Calculated properties

We ran r²SCAN on a regular As-As bond with added 2 F near the interface of Al2O3 on As-terminated In0.5Ga0.5As(001) (1.2 Å into the In0.5Ga0.5As from interface 1, the upper As-terminated (001) face of In0.5Ga0.5As against Al2O3) (remark: one site in one model; the passivant doesn't stay bonded at the defect; the defect moves or rebonds away from this site; includes a wider rearrangement of the stack; not checked against measurements) and found that its binding energy (positive if bound) relative to 2 free F atoms (charge 0 before and after) is 10.01 eV, its binding energy (positive if bound) relative to 2 free F atoms (Fermi level at the VBM of In0.5Ga0.5As) is 10.01 eV, its binding energy (positive if bound) relative to 2 free F atoms (Fermi level at mid-gap of In0.5Ga0.5As) is 10.01 eV and its binding energy (positive if bound) relative to 2 free F atoms (Fermi level at the CBM of In0.5Ga0.5As) is 10.01 eV.